When Be₃₆(CPN)(CN₂)₃₅ in Fmm2 is calculated with DFT (r2SCAN), the magnetic moment per atom is 0.00 μ_B/atom. We ran DFT (r2SCAN) on Zr₄Ir₂N in Fd-3m and found that its formation energy per atom is -1.20 eV per atom. When Cd24Zn7NiO32 in Cm is calculated with DFT (r2SCAN), the compression modulus is 116 GPa. When Ru₆₃Te in Fmm2 (spin-unpolarized) is calculated with DFT (r2SCAN), the mean atomic volume is 13.6 Å3/atom.